PbHg2MgTeS3 in P1 | DFT (PBEsol) | calculated electronic band gap: 1.46 eV
NbRhSn in F-43m, cubic, +1.5% uniaxial strain along [111] | hybrid DFT (HSE06) | calculated electronic band gap: 1.33 eV